We ran DFT-r2SCAN on AlB2-type YB2 [P6/mmm] and found that its abs. cross section per particle volume (small sphere in water, 400–700 nm) is 15 μm²/μm³ and its abs. cross section per particle volume (small sphere in water, 700–1350 nm) is 14 μm²/μm³.
When Th2BaS5 [P21/c, monoclinic] is calculated with r2SCAN+rVV10, the C44 is 34.8 GPa, the C55 is 38.5 GPa, the C66 is 44.2 GPa, the C15 is 0.8 GPa, the C25 is 1.4 GPa and the C35 is 1.8 GPa.
We ran DFT-r2SCAN on NiFe2B2 [P4/mbm, tetragonal] and found that its plasma frequency ωp is 4.27 eV, its root mean square (RMS) electron velocity on the Fermi surface is 3.77 ×10⁵ m/s, its ρ·λ is 11.8 ×10⁻¹⁶ Ω m², its minimum plasma frequency is 3.98 eV, its max. plasma freq. is 4.81 eV and its resistivity–mean free path product along the best axis is 9.10 ×10⁻¹⁶ Ω m².
We ran DFT-r2SCAN on Zn4ScBa [P6/mmm, hexagonal] and found that its real part of the dielectric function at 633 nm is -2.1 and its ε2 at 633 nm is 14.
We ran r2SCAN+rVV10 on PrKSiSe4 [P21, monoclinic] and found that its energy separation between the two highest valence bands is 0.05 eV.
We ran DFT-r2SCAN on Sn2AuPd3 [P-3m1, trigonal] and found that its average Pd Bader charge is -0.38 e, its average Au Bader charge is -0.37 e and its average Sn Bader charge is 0.75 e.
We ran DFT-r2SCAN on Pt4Sc2Si3 [Cmce, orthorhombic] and found that its Fermi-level density of states g(EF) in the presence of SOC is 0.32 per eV per atom and its atomization energy per atom with SOC is 5.80 eV atom⁻¹.
When HfAu2Te3 [C2/m, monoclinic] is calculated with r2SCAN+rVV10, the B0 is 50 GPa.
We ran r2SCAN+rVV10 on CuSBr [P-3m1, trigonal] and found that its visible light transmission (VLT) through a 10 nm film is 88 %, its width of the hyperbolic region is 0.00 eV and its mean imaginary part of the interband dielectric function from 800 to 2500 nm is 28.
We ran DFT-r2SCAN on PtSrSi3 [I4mm, tetragonal] and found that its computed band-gap energy is 0.0 eV.
We ran r2SCAN+U on FeSr3O4F [I4/mcm, tetragonal] and found that its total magnetic moment per atom is 0.0 Bohr magnetons per atom.
We ran DFT-r2SCAN on RuReTa3 [P4/mmm, tetragonal] and found that its ΔEf is -0.4 eV atom⁻¹.
When HfZrIr2As2 [Pm] is calculated with DFT-r2SCAN, the r2SCAN band gap without spin-orbit coupling is 0.23 eV.
When V12WSi3 [Pmmm] is calculated with DFT-r2SCAN, the R(450 nm) is 59 %, the R(550 nm) is 59 %, the R(633 nm) is 62 % and the R(650 nm) is 62 %.
We ran DFT-r2SCAN on RhNi6Fe5 [Cmmm, orthorhombic] and found that its electric field gradient Vzz at Rh is 2.05 ×10²¹ V/m² and its (Vxx − Vyy)/Vzz at the Rh site is 0.62.
We ran DFT-r2SCAN on LuK3Ge2O7 [P63/mmc, hexagonal] and found that its absolute value of eQV_zz/h at the germanium nucleus is 34.3 MHz and its highest Ge NQR frequency is 5.72 MHz.